Calculated properties

Calculations on a (111) slab of LaIn3 intermetallic [Pm-3m] (8.3 Å slab) with vdW-DF-C09 yield an E_vac − EF of 3.36 eV.